crystal, symmetry, functional, result
K2TlAl3F12, R-3m, DFT (r2SCAN), electron effective mass mn* (density of states) 2.2 m_0; NC (300 K) 8.3e+19 cm⁻³; energy separation between the two lowest conduction bands 0.59 eV; mh* 7.2 m_0; hole density-of-states effective mass 16 m_0; VB effective density of states at 300 K 1.7e+21 cm⁻³
BiSb3Te6, R-3m, r2SCAN+rVV10, electron effective mass mn* (density of states) 0.30 m_0; NC (300 K) 4.1e+18 cm⁻³; energy separation between the two lowest conduction bands 0.11 eV; mh* 0.14 m_0; hole density-of-states effective mass 0.14 m_0; VB effective density of states at 300 K 1.3e+18 cm⁻³
Y4Sc2C3S3, C2/c, DFT (r2SCAN), electron effective mass mn* (density of states) 0.88 m_0; NC (300 K) 2.1e+19 cm⁻³; energy separation between the two lowest conduction bands 0.45 eV; mh* 0.52 m_0; hole density-of-states effective mass 0.76 m_0; VB effective density of states at 300 K 1.7e+19 cm⁻³
Rb3NdTb2S6, C2/m, r2SCAN+rVV10, electron effective mass mn* (density of states) 1.3 m_0; NC (300 K) 3.9e+19 cm⁻³; energy separation between the two lowest conduction bands 0.39 eV; mh* 0.89 m_0; hole density-of-states effective mass 1.8 m_0; VB effective density of states at 300 K 5.9e+19 cm⁻³
Sr2TeAt2, P-3m1, r2SCAN+rVV10, electron effective mass mn* (density of states) 1.3 m_0; NC (300 K) 3.6e+19 cm⁻³; energy separation between the two lowest conduction bands 1.53 eV; mh* 0.81 m_0; hole density-of-states effective mass 0.82 m_0; VB effective density of states at 300 K 1.9e+19 cm⁻³
K2NdIO6, Fm-3m, DFT (r2SCAN), electron effective mass mn* (density of states) 0.98 m_0; NC (300 K) 2.4e+19 cm⁻³; energy separation between the two lowest conduction bands 2.88 eV; mh* 2.9 m_0; hole density-of-states effective mass 11 m_0; VB effective density of states at 300 K 8.6e+20 cm⁻³
PrFeGe2O7, P21/c, r2SCAN+U, electron effective mass mn* (density of states) 24 m_0; NC (300 K) 3e+21 cm⁻³; E(next same-spin CB) − E(lowest CB) 0.00 eV; mh* 18 m_0; hole density-of-states effective mass 14 m_0; VB effective density of states at 300 K 1.3e+21 cm⁻³
Ga4CO4, Cmc21, DFT (r2SCAN), electron effective mass mn* (density of states) 0.29 m_0; NC (300 K) 3.9e+18 cm⁻³; energy separation between the two lowest conduction bands 2.22 eV; mh* 5.5 m_0; hole density-of-states effective mass 11 m_0; VB effective density of states at 300 K 9.4e+20 cm⁻³
Rb2CaMnBr6, R-3, r2SCAN+U+rVV10, electron effective mass mn* (density of states) 6.1 m_0; NC (300 K) 3.8e+20 cm⁻³; E(next same-spin CB) − E(lowest CB) 0.01 eV; mh* 14 m_0; hole density-of-states effective mass 16 m_0; VB effective density of states at 300 K 1.7e+21 cm⁻³
Tl3Pu3HfS8, R-3m, r2SCAN+rVV10, electron effective mass mn* (density of states) 14 m_0; NC (300 K) 1.4e+21 cm⁻³; E(next same-spin CB) − E(lowest CB) 0.01 eV; mh* 4.3 m_0; hole density-of-states effective mass 3.9 m_0; VB effective density of states at 300 K 1.9e+20 cm⁻³
Cu2CdSiSeS3, Cm, DFT (r2SCAN), electron effective mass mn* (density of states) 0.20 m_0; NC (300 K) 2.2e+18 cm⁻³; energy separation between the two lowest conduction bands 0.85 eV; mh* 1.1 m_0; hole density-of-states effective mass 2.0 m_0; VB effective density of states at 300 K 7.1e+19 cm⁻³
C3H5N9O3, P21, r2SCAN+rVV10, electron effective mass mn* (density of states) 16 m_0; NC (300 K) 1.6e+21 cm⁻³; energy separation between the two lowest conduction bands 0.00 eV; mh* 32 m_0; hole density-of-states effective mass 25 m_0; VB effective density of states at 300 K 3.2e+21 cm⁻³
RbK2ZnCl5, I4/mcm, r2SCAN+rVV10, electron effective mass mn* (density of states) 0.47 m_0; NC (300 K) 8.2e+18 cm⁻³; energy separation between the two lowest conduction bands 1.34 eV; mh* 4.7 m_0; hole density-of-states effective mass 3.7 m_0; VB effective density of states at 300 K 1.8e+20 cm⁻³
FeCr2V3(PO4)6, P1, r2SCAN+U, electron effective mass mn* (density of states) 8.7 m_0; NC (300 K) 6.4e+20 cm⁻³; E(next same-spin CB) − E(lowest CB) 0.01 eV; spin splitting between the conduction band edges 0.00 eV; mh* 20 m_0; hole density-of-states effective mass 9.3 m_0
RbCrP2S7, C2, DFT (r2SCAN), electron effective mass mn* (density of states) 7.5 m_0; NC (300 K) 5.1e+20 cm⁻³; E(next same-spin CB) − E(lowest CB) 0.04 eV; mh* 5.0 m_0; hole density-of-states effective mass 4.4 m_0; VB effective density of states at 300 K 2.3e+20 cm⁻³
Zn4MnTe4Se, I-4, r2SCAN+rVV10, electron effective mass mn* (density of states) 0.52 m_0; NC (300 K) 9.5e+18 cm⁻³; E(next same-spin CB) − E(lowest CB) 0.11 eV; mh* 0.80 m_0; hole density-of-states effective mass 1.8 m_0; VB effective density of states at 300 K 6e+19 cm⁻³